Within vdW-DF-cx, Mg₂Co₂Si (magnesium cobalt silicide) (P4/mbm, tetragonal) is found to have an electronic DOS in a window of about ±0.4 eV centered on the Fermi energy of 0.599 states/eV per atom. intermetallic Sc₃Au₃Zn₂Sn (Amm2, orthorhombic) was studied in optB88-vdW, where its electronic DOS in a window of about ±0.4 eV centered on the Fermi energy equals 0.482 states/eV per atom.